F-transfer step from adsorbed CF2 to the Ir(111) surface, CF2* → CF* + F*; r2SCAN+rVV10//rev-vdW-DF2 (remark: not checked against measurements); reaction energy with each species adsorbed separately -0.62 eV
Cu_Zr in free-standing monolayer 1T-ZrS2; hybrid DFT (HSE06) (remark: such values missed their lab check); (+1/0) CTL above the VBM 0.96 eV; (+1/0) CTL below the CBM 1.09 eV; position of the +1/0 defect transition level relative to E_vac -6.15 eV; (0/-1) CTL above the VBM 1.12 eV; (0/-1) CTL below the CBM 0.93 eV; position of the 0/-1 defect transition level relative to E_vac -5.99 eV
neutral As atom interacting with a neutral Br atom in vacuum, pair energy minus the sum of the isolated-atom energies, lowest state found; scalar-relativistic PBE0 (remark: not checked against measurements); two-body interaction energy at 1.2 Å separation 57.88 eV; two-body interaction energy at 1.3 Å separation 37.36 eV; two-body interaction energy at 1.4 Å separation 23.43 eV; two-body interaction energy at 1.5 Å separation 14.03 eV; two-body interaction energy at 1.6 Å separation 7.727 eV; two-body interaction energy at 1.8 Å separation 0.850 eV
ring-C6 adsorbed on Al-terminated Al3Ti(110), ring-C6: a ring of bare carbon atoms; RPBE//rev-vdW-DF2 (remark: the same calculation in rev-vdW-DF2 missed its lab check; the surface itself rearranges); formation energy referenced to gas-phase CH4 and H2 12.85 eV
gas-phase reaction MoCl5 + Si(OH)(OSiH3)3 → Mo(OSi(OSiH3)3)Cl4 + HCl, second reactant: a molecular model of a lone silanol; surface modeled: silica; transition-state theory with Eckart tunneling on PBE0-D3(BJ)//ωB97X-D3(BJ) (remark: not checked against measurements); decadic logarithm of the reaction rate constant in cm³ per molecule per second at 100 °C in the high-pressure limit -16.6; decadic logarithm of the reaction rate constant in cm³ per molecule per second at 200 °C in the high-pressure limit -16.7; decadic logarithm of the reaction rate constant in cm³ per molecule per second at 300 °C in the high-pressure limit -16.7; decadic logarithm of the reaction rate constant in cm³ per molecule per second at 400 °C in the high-pressure limit -16.7
amorphous SiO2 with 4.1 OH per nm², reaction [C2H3O2]* + Mo(NMe2)4 → NMe2* + [C2H3O2]Mo(NMe2)3 (Mo(NMe2)4 = tetrakis(dimethylamido)molybdenum) at a full inhibitor layer of acetic acid (bound by AcOH + OH* → C2H3O2* + H2O; 3.4 per nm²), less one molecule per cell,, 1.45 nm² cell, gas at 10 Pa; transition-state theory on rev-vdW-DF2//r2SCAN+rVV10 (remark: not checked against measurements; from a constrained structure, not a true saddle; one patch of a glass that a learned potential made; the slab has a lower form; with estimated vibrations); log10 of the net turnover frequency in s⁻¹ at 150 °C, neglecting competing reactions -8.6; log10 of the net turnover frequency in s⁻¹ at 250 °C, neglecting competing reactions -7.9; log10 of the net turnover frequency in s⁻¹ at 350 °C, neglecting competing reactions -7.4
gas-phase dissociative electron attachment e⁻ + W(OMe)2 → W(OMe) + OCH3⁻; CCSD(T)//ωB97X-D3(BJ) (remark: not checked against measurements; a ground state's spin is unsure); thermochemical threshold at 0 K 3.65 eV
gaseous SiMe2(OiPr), name: isopropoxodimethylsilicon; ωB97X-D3(BJ); highest Hirshfeld spin population on one methyl ligand 0.10; Hirshfeld spin population (N_α − N_β) of the iPrO moiety 0.10
the aqueous cleavage of the Si-C bond of SiF3-CH3 (a cluster model of a low-k organosilicate) by HF2⁻, 6 further explicit waters, etchant at 1 mol/L, associative path; r2SCAN-D4/SMD//B3LYP-D4 (remark: this method missed its lab check); G(reactant complex) − G(separated reactants) at 25 °C 31.0 kJ mol⁻¹; Gibbs free energy of the first intermediate (adduct) relative to the separated reactants at 25 °C 5.8 kJ mol⁻¹; ΔG(TS2, Si–F formation + H transfer) vs. separated reactants at 25 °C 29.8 kJ mol⁻¹; Gibbs free energy of the second intermediate (adduct) relative to the separated reactants at 25 °C 19.3 kJ mol⁻¹; Gibbs energy of the third transition state relative to the separated reactants (Si-C breaks and H transfer, 25 °C) 99.2 kJ/mol; Gibbs free energy change from the separated reactants to the product complex at 25 °C -90.9 kJ mol⁻¹
gaseous GeHF3, name: trifluorogermane; CCSD(T)//ωB97X-D3(BJ); vertical ionisation energy (VIE) 14.54 eV
pristine (111) face of Cu2O, ordered monolayer of the phosphonic acid C7H9O3P (R-PO(OH)2 → RPO3H* + H*, R = benzyl, H* on a surface anion), coverage 4.84 molecules nm⁻², 3 per surface cell; rev-vdW-DF2 (remark: a non-stoichiometric surface may be more stable; not every molecule is bonded to the surface; protons moved, so the layer isn't quite the equation's product; includes a rearrangement of the surface); mean molecule–substrate bond count 0.67 per molecule; average length of the bonds between the molecule's oxygen and surface copper 1.88 angstrom
β-Si3N4, Se(N), 3-fold Si-coordinated N site, mean distance 1.74 Å, total magnetic moment 1 μB for q = -2 and 0 μB for q = -3; DD-r2SCAN (remark: it has rearranged away from the named sites; one charge is never the lowest (negative U); such values missed their lab check); reorganisation energy λ for q = -2, starting at the q = -3 equilibrium geometry 1.51 eV; reorganisation energy λ for q = -3, starting at the q = -2 equilibrium geometry 1.10 eV